{"formula": "V_O–H pair near the orthorhombic Hf0.5Zr0.5O2(100)/amorphous SiO2 heterointerface", "case": "in orthorhombic Hf0.5Zr0.5O2, 5.9 Å from interface 1", "xc": "HSE06", "remark": "one site in one model; a metastable level; this method missed its lab check", "transition level above valence band of orthorhombic Hf0.5Zr0.5O2 (+1/0) [eV]": 4.89, "transition level above valence band of orthorhombic Hf0.5Zr0.5O2 (0/-1) [eV]": 4.84}